Simulation summary

amorphous In-Ga-Zn oxide (In:Ga:Zn = 10:1:1), O atom (bonded to 3 In and 1 Zn at 2.01 to 2.26 Å), defect-free, quenched sample 4; HSE06 on r²SCAN geometries (remark: such values missed their lab check; a learned potential made the glass); oxygen-17 quadrupolar coupling C_Q -2.80 MHz
amorphous In-Ga-Zn oxide (In:Ga:Zn = 3:2:1), O atom (bonded to 3 In and 2 Zn at 2.00 to 2.45 Å), defect-free, quenched sample 2; r²SCAN with semicore states (remark: such values missed their lab check; a learned potential made the glass); oxygen-17 quadrupolar coupling C_Q 1.10 MHz
a-InGaZnO (In:Ga:Zn = 4:1:1), O atom (bonded to 3 In; 2.76 Å from the defect) at an O vacancy holding two H (charge +2; as one H on metal and a hydroxyl; the missing O was bonded to 4 In; nearest metals In at 2.1 Å, In at 2.2 Å, In at 2.3 Å, In at 2.7 Å and In at 3.6 Å); LAK on r²SCAN geometries (remark: such values missed their lab check; a learned potential made the glass; includes a lasting rearrangement of the glass); oxygen-17 quadrupolar coupling C_Q 4.21 MHz
amorphous In₂O₃ (a-In₂O₃), O atom (bonded to 4 In at 2.12 to 2.40 Å), pristine, quenched model 3; HSE06 on r²SCAN geometries (remark: such values missed their lab check; a learned potential made the glass); oxygen-17 quadrupolar coupling C_Q -2.69 MHz
a-InGaZnO (In:Ga:Zn = 2:1:1), O atom (neighbours Ga at 1.86 Å (which has 4 O), Ga at 1.92 Å (4 O), In at 2.12 Å (6 O), In at 2.62 Å (6 O); 2.42 Å from the defect) at interstitial H (charge -1; as H on metal; nearest metals Ga at 1.9 Å, In at 2.0 Å, Zn at 2.5 Å, In at 3.0 Å and In at 3.1 Å); HSE06 on r²SCAN geometries (remark: such values missed their lab check; a learned potential made the glass; usually not the lowest form at this charge; the sign means little, as η is near 1); oxygen-17 quadrupolar coupling C_Q -2.37 MHz; η_Q 0.95
a-InGaZnO (In:Ga:Zn = 1:3:6), O atom (of a hydroxyl; neighbours Ga at 1.89 Å (which has 3 O), Ga at 1.95 Å (4 O); H at 0.988 Å; 0.99 Å from the defect) at an O vacancy holding two H (charge +2; as one H on metal and a hydroxyl; the missing O was bonded to 1 Ga and 3 Zn; nearest metals Ga at 1.7 Å, Zn at 2.0 Å, Zn at 2.1 Å, Zn at 2.4 Å and Ga at 3.3 Å); LAK on r²SCAN geometries (remark: such values missed their lab check; a learned potential made the glass; includes a lasting rearrangement of the glass); oxygen-17 quadrupolar coupling C_Q 6.85 MHz; η_Q 0.51
a-InGaZnO (In:Ga:Zn = 1:1:4), O atom (bonded to 2 In and 1 Zn at 1.93 to 2.12 Å), pristine, quenched model 1; DFT (r2SCAN) (remark: such values missed their lab check; a learned potential made the glass); oxygen-17 quadrupolar coupling C_Q 4.60 MHz; η_Q 0.48
amorphous InGaZnO₄ with a low mass density of 4.75 g cm⁻³, O atom (bonded to 1 Ga and 2 Zn; 2.89 Å from the defect) at an O vacancy holding one H (charge -1; as H on metal; the missing O was bonded to 2 In and 1 Ga; nearest metals Ga at 1.7 Å, In at 1.9 Å, Ga at 3.3 Å, Zn at 3.6 Å and In at 3.7 Å); HSE06 on r²SCAN geometries (remark: such values missed their lab check; a learned potential made the glass; it may ionize in a larger cell; metals trap two of the electrons, and in HSE06 such forms are almost never as stable as charge +1); oxygen-17 quadrupolar coupling C_Q 5.09 MHz
amorphous gallium zinc oxide with an atomic Ga:Zn ratio of 5:1, O atom (bonded to 3 Ga; 3.38 Å from the defect) at an O vacancy holding one H (charge -1; as H on metal; the missing O was bonded to 3 Ga; nearest metals Ga at 1.6 Å, Ga at 1.8 Å, Ga at 2.1 Å, Ga at 3.4 Å and Ga at 3.4 Å); DFT (r2SCAN) (remark: such values missed their lab check; a learned potential made the glass; metals trap two of the electrons, and in HSE06 such forms are almost never as stable as charge +1); oxygen-17 quadrupolar coupling C_Q 5.76 MHz; η_Q 0.41
amorphous In-Ga-Zn oxide (In:Ga:Zn = 2:1:3), O atom (bonded to 3 In and 1 Zn; to 2 In, 1 Ga and 1 Zn without the defect; 3.37 Å from the defect) at interstitial H (charge +1; as a hydroxyl; nearest metals Zn at 2.4 Å, Zn at 2.4 Å, In at 2.7 Å, In at 2.8 Å and In at 2.8 Å); DFT (r2SCAN) (remark: such values missed their lab check; a learned potential made the glass); oxygen-17 quadrupolar coupling C_Q 1.49 MHz; η_Q 0.65
amorphous indium zinc oxide with an atomic In:Zn ratio of 1:3, O atom (bonded to 2 In and 2 Zn; 3.97 Å from the defect) at interstitial H (charge -1; as H on metal; nearest metals Zn at 1.8 Å, Zn at 1.9 Å, In at 2.1 Å, Zn at 2.9 Å and Zn at 3.0 Å); LAK on r²SCAN geometries (remark: such values missed their lab check; a learned potential made the glass; usually not the lowest form at this charge; the sign means little, as η is near 1); oxygen-17 quadrupolar coupling C_Q 2.84 MHz
a-InGaZnO (In:Ga:Zn = 1:2:1), O atom (bonded to 1 Ga and 2 Zn; 2.50 Å from the defect) at an O vacancy holding two H (charge 0; as two H on metals; the missing O was bonded to 1 In, 2 Ga and 1 Zn; nearest metals Ga at 1.8 Å, Ga at 2.1 Å, In at 2.1 Å, Zn at 2.6 Å and Zn at 3.6 Å); DFT (r2SCAN) (remark: such values missed their lab check; a learned potential made the glass); oxygen-17 quadrupolar coupling C_Q 4.38 MHz; η_Q 0.23